Compound	Space group	Case	Functional	Remark	Result
baddeleyite-type HfO2	-	Be_{Hf}, charge -2, C1 symmetry, local vibrational mode: the 2nd highest of 2	PBEsol at r²SCAN's lattice	its lab check passed, but had no case like this; may lie within the host's longitudinal optical band	harmonic wavenumber 857 cm-1
4H-SiC(0001), with one H on each top Si atom	-	band of the Si-H stretch of SiH bonded to three C (the lower in wavenumber of 2 such; 2 modes per cell) at the reacting site after the step Si-H* + HfCl4 → Si-HfCl3* + HCl, 1.0 nm² cell	r²SCAN+rVV10	the product may have lower forms	harmonic wavenumber (intensity-weighted mean) 2000 cm-1; anharmonic wavenumber (Morse estimate) 1921 cm-1; harmonic wavenumber with D in place of H 1435 cm-1
α-cristobalite SiO2(101) with 4.9 single silanols per nm²	-	gain peak (mostly the twist of NH2 bonded to Hf and N) in the infrared difference spectrum (after less before, reacting groups only, field normal to the surface, 20 cm-1 line width) of the step O-HfCl3* + N2H4 → O-HfCl2(NHNH2)* + HCl (earlier: HfCl4 binds at O-H and loses Cl as HCl), 1.6 nm² cell	r²SCAN+rVV10	such values missed their lab check in r2SCAN+rVV10; the product may have lower forms	harmonic wavenumber 1197 cm-1
H-terminated Si(100)-(2×1) (one H per dimer atom)	-	band of the umbrella of CH3 bonded to O (mixed with the antisymmetric deformation of CH3 bonded to O; 3 modes per cell) at the reacting site after the step Si-H* + Si(nPr)(OMe)3 → Si-Si(nPr)(OMe)2* + MeOH, A_cell = 1.2 nm²	r²SCAN+rVV10	the product may have lower forms	harmonic wavenumber (intensity-weighted mean) 1462 cm-1
α-Al2O3	-	C_{O}, charge 0, C2 symmetry, local vibrational mode: the only one	r2SCAN	its lab check passed, but had no case like this; may lie within the host's longitudinal optical band	harmonic wavenumber 910 cm-1; harmonic wavenumber (¹³C in place of ¹²C at the defect's C) 886 cm-1
otherwise H-covered Ge(110)	-	band of the wag of SiH2 bonded to Ge and Si (one mode per cell) at the reacting site after the step Si2H6(g) → Si2H5* + H* (at two bonded surface atoms (bare Ge and bare Ge)), 1.4 nm² cell	PBEsol	the product may have lower forms	harmonic wavenumber 666 cm-1
gaseous CCl2	-	name: dichloromethylene	ωB97X-D3(BJ)	-	harmonic wavenumber (mode 1 of 3 in ascending order) 349 cm-1; harmonic wavenumber (mode 2 of 3 in ascending order) 760 cm-1; harmonic wavenumber (mode 3 of 3 in ascending order) 815 cm-1
β-Si3N4(0001) with 6.0 NH2 and 6.0 NH per nm²	-	band of the Mo-N stretch of N bonded to Mo and Si (mixed with the twist of NH2 bonded to two Si; Si-N stretch of N bonded to Mo and Si; one mode per cell) at the reacting site before the step N-MoF5* + N2H4 → N-MoF4(NHNH2)* + HF (earlier: MoF6 binds at N-H and loses F as HF; one surface proton had also moved), 1.5 nm² cell	r²SCAN+rVV10	such values missed their lab check in r2SCAN+rVV10	harmonic wavenumber 1105 cm-1
zircon-type HfSiO4	-	(F_{O}–Ti_{Hf}) defect complex, charge +1, Cs symmetry, local vibrational mode: the only one, mainly a stretch of Si-F, in a phonon gap	PBEsol at r²SCAN's lattice	its lab check passed, but had no case like this	harmonic wavenumber 724 cm-1
β-Ga2O3	C2/m	Be on Ga's site next to C on O's site, charge +3, at a 6-fold site of Ga and a 4-fold site of O, C1 but nearly Cs symmetry, local vibrational mode: the 2nd highest of 3	PBEsol at r²SCAN's lattice	its lab check passed, but had no case like this	harmonic wavenumber 1244 cm-1
pristine Ru(0001)	-	band of the symmetric N-H stretch of NH2 bonded to N and Ru (one mode per cell) at the reacting site after the step N2H4 → NHNH2* + H* (N2H4 dissociates at a bond to H), A_cell = 1.0 nm²	rev-vdW-DF2	such values missed their lab check in r2SCAN+rVV10; the product may have lower forms	harmonic wavenumber 3231 cm-1
zincite (ZnO)	-	O_{i}, charge 0, C1 but nearly Cs symmetry, local vibrational mode: the 2nd highest of 4, mostly of atoms other than the defect's O	RPBE at r²SCAN's lattice	its lab check passed, but had no case like this; may lie within the host's longitudinal optical band	harmonic wavenumber 601 cm-1